According to r2SCAN+rVV10 with HSE06 band edges, the Tl(101̄0) (P6₃/mmc)/Ag₂GeO₃(010) (P2₁2₁2₁) interface (remark: this method failed a lab check: a barrier's change between two metals on one substrate) has an n-type Schottky barrier height of -0.146 eV and a p-type Schottky barrier height of 1.38 eV. At the r2SCAN+rVV10 with HSE06 band edges level, the MgF₂(110) (P4₂/mnm)/SnO₂(100) (P4₂/mnm) heterojunction shows a valence-band edge of the film above that of the substrate of -1.87 eV and a conduction-band edge of the film above that of the substrate of 4.90 eV. According to r2SCAN+rVV10, CaGa₂As₂(101̄4) (R3̄m) with a TaSb₂(201̄) (C2/m) overlayer has a shortest interfacial contact distance of 2.71 Å and a dipole-induced potential shift at the interface of 1.04 eV. According to r2SCAN+rVV10, Bi₂Te₃(0001) (R3̄m) with a ZrS₃(001) (P2₁/m) overlayer has a work of separation W_sep of 0.279 J/m², a shortest interfacial contact distance of 3.75 Å and a dipole-induced potential shift at the interface of -0.0359 eV. According to r2SCAN+rVV10, the interface between Nb(110) and Zr-terminated 211 MAX-type Zr₂SnC(0001) has a work of separation W_sep of 3.84 J/m², a work of adhesion (capped at twice the metal surface energy) of 3.84 J/m², a Young's contact angle of 56.7 deg and a film–substrate separation of 2.64 Å. According to r2SCAN+rVV10, a Bi₂Te₂S/BiTeCl van der Waals heterostructure has an E_bind of 10.6 meV Å⁻², an interfacial distance of 3.45 Å and an interface dipole (ID) of -0.00453 eV. At the r2SCAN+rVV10 level, Ru(0001) on Sr-ended SrHfO3(010) (orthorhombic perovskite structure) (remark: this method failed a lab check: a work of adhesion's change between two substrates) shows a work of separation W_sep of 1.07 J/m², a work of adhesion (capped at twice the metal surface energy) of 1.07 J/m² and a Young's contact angle of 132 deg. At the r2SCAN+rVV10 with HSE06 band edges level, the CaZn₂As₂(0001) (P3̄m1)/MgI₂(0001) (P3̄m1) heterojunction shows a valence-band edge of the film above that of the substrate of 3.04 eV and a conduction-band edge of the film above that of the substrate of 0.114 eV. According to r2SCAN+rVV10 with HSE06 band edges, the TaSe₃(001) (P2₁/m)/HfSe₂(0001) (P3̄m1) interface (remark: this method failed a lab check: a barrier's change between two metals on one substrate) has an n-type Schottky barrier height of 0.686 eV and a p-type Schottky barrier height of 0.313 eV. According to r2SCAN+rVV10 with HSE06 band edges, the SrNb₂O₆(011) (P2₁/c)/Ba₂TiO₄(001) (P2₁/c) heterojunction has a valence-band edge of the film above that of the substrate of -0.369 eV and a conduction-band edge of the film above that of the substrate of -1.62 eV. According to r2SCAN+rVV10 with HSE06 band edges, the NaI(100) (Fm3̄m)/CaTe(100) (Fm3̄m) heterojunction has a valence-band edge of the film above that of the substrate of -1.92 eV and a conduction-band edge of the film above that of the substrate of 0.527 eV. At the r²SCAN level, an amorphous SiO₂/HfO₂ gate stack with 50% Ba–50% Ga oxide dipole layer (remark: a learned potential made the glass) shows a threshold-voltage change (ΔVTH) of -0.695 V, an added thickness of 2.56 Å and a per-cation energy referenced to the corresponding crystalline oxide of -0.844 eV. At the r2SCAN+rVV10 level, KO(010) (Cmce) with a HgIn(112̄0) (R3̄m) overlayer shows a shortest interfacial contact distance of 2.31 Å and a dipole-induced potential shift at the interface of 2.44 eV. At the r2SCAN+rVV10 level, Ba₂OTe(001) (P4/nmm) with a Zr₂InN(101̄0) (P6₃/mmc) overlayer shows a shortest interfacial contact distance of 3.08 Å and a dipole-induced potential shift at the interface of 1.78 eV. At the r2SCAN+rVV10 with HSE06 band edges level, F-43m YPtSb(110) on F-43m InSb(110) shows a valence-band edge of the film above that of the substrate of 0.746 eV and a conduction-band edge of the film above that of the substrate of 1.30 eV. According to r2SCAN+rVV10 with HSE06 band edges, the Nb₃B₄(001) (Immm)/SnSe(010) (Cmcm) interface (remark: this method failed a lab check: a barrier's change between two metals on one substrate) has an n-type Schottky barrier height of -0.0614 eV and a p-type Schottky barrier height of 0.551 eV. According to r2SCAN+rVV10, the CoSi₂(110)/monolayer WSSe (Se side down) contact has an unrelaxed interfacial cleavage energy of 0.508 J/m², a vertical separation dz at the interface of 3.02 Å, a work function Φ of the contact of 5.04 eV and a vacuum level shift on adding the 2D layer of 0.000538 eV. At the r2SCAN+rVV10 with HSE06 band edges level, BiOBr on ZrSe2 shows a conduction-band edge of the top layer above that of the bottom layer of 0.0874 eV. According to r2SCAN+rVV10, CaNb₂O₄(010) (Pbcm) with a MgBe₂N₂(0001) (P3̄m1) overlayer has a work of separation W_sep of 0.375 J/m², a shortest interfacial contact distance of 2.72 Å and a dipole-induced potential shift at the interface of -1.79 eV. According to r2SCAN+rVV10 with HSE06 band edges, the Pb(111)/monolayer MoTe₂ contact (remark: this method failed a lab check: a barrier's change between two contacts, against spectra) has an n-type Schottky barrier height of 0.499 eV and a p-type Schottky barrier height of 0.877 eV. At the r2SCAN+rVV10 level, Ra(100) (Im3̄m) with a Ti₂O₃(011̄2) (R3̄c) overlayer shows a work of separation W_sep of 0.915 J/m², a shortest interfacial contact distance of 2.63 Å and a contact potential difference of 0.430 eV. According to r2SCAN+rVV10, SnTe(110) (Fm3̄m) with a BaF₂(110) (Fm3̄m) overlayer, coincidence cell 2 has a work of separation W_sep of 0.321 J/m², a shortest interfacial contact distance of 2.60 Å and a dipole-induced potential shift at the interface of -1.45 eV. At the r2SCAN+rVV10 level, the Ta(100)/monolayer MoSi₂N₄ contact (remark: the sheet didn't stay whole) shows an unrelaxed interfacial cleavage energy of 0.891 J/m², a vertical separation dz at the interface of 2.51 Å, a work function Φ of the contact of 3.93 eV and a vacuum level shift on adding the 2D layer of -0.489 eV. According to r2SCAN+rVV10, ZrSiS(001) (P4/nmm) with a Ru₅Si₃(010) (Pbam) overlayer has a work of separation W_sep of 1.37 J/m², a shortest interfacial contact distance of 2.29 Å and a contact potential difference of -0.0921 eV. According to r2SCAN+rVV10, Bi₁₂SiO₂₀(100) (I23) with a HfN(100) (Fm3̄m) overlayer has a shortest interfacial contact distance of 1.96 Å. According to r2SCAN+rVV10 with HSE06 band edges, the SnSe₂(0001) (P3̄m1)/ThCu₂P₂(0001) (P3̄m1) heterojunction has a valence-band edge of the film above that of the substrate of -0.936 eV and a conduction-band edge of the film above that of the substrate of -0.0161 eV. At the r2SCAN+rVV10 level, P42/mnm ZnF2(100) on P-4m2 CdZnTe2(100) [zincblende (110)], fit 3 shows a work of separation W_sep of 0.400 J/m², a shortest interfacial contact distance of 1.92 Å and a dipole-induced potential shift at the interface of 0.698 eV. At the r2SCAN+rVV10 with HSE06 band edges level, the ZnWO₄(010) (P2/c)/Ba₂ZnAs₂(010) (Ibam) heterojunction, coincidence cell 2 shows a valence-band edge of the film above that of the substrate of -3.34 eV and a conduction-band edge of the film above that of the substrate of -0.108 eV. At the r²SCAN level, AcCu₂Al₅ (Immm, orthorhombic) shows a shear modulus μ of 65 GPa and a Young's modulus (Y) of 158 GPa. At the r2SCAN+rVV10 with HSE06 band edges level, the Sb₂Se₃(100) (Pnma)/BAs(110) (F4̄3m) heterojunction shows a valence-band edge of the film above that of the substrate of -0.607 eV and a conduction-band edge of the film above that of the substrate of -1.02 eV. At the r2SCAN+rVV10 with HSE06 band edges level, the NaBr(110) (Fm3̄m)/CuGaS₂(110) (I4̄2d) heterojunction shows a valence-band edge of the film above that of the substrate of -2.46 eV and a conduction-band edge of the film above that of the substrate of 0.694 eV. According to r2SCAN+rVV10, Pb(111) on Mo2N(100) (anti-anatase structure) has a work of separation W_sep of 1.72 J/m², a work of adhesion (capped at twice the metal surface energy) of 0.931 J/m², a Young's contact angle of 0 deg and a film–substrate separation of 2.55 Å.